Computed values

Si$_{2}$H$_{6}$ on clean Ta-terminated θ-TaN(0001), intact molecule, surface coverage 1.12 nm^-2 by RPBE (remark: partly dissociated, with a bond stretched by over 18%; the surface is metastable, as it has a lower form; at best metastable, as a reacted form is lower in r2SCAN+rVV10) => shortest bond from adsorbate Si to surface Ta 2.59 Å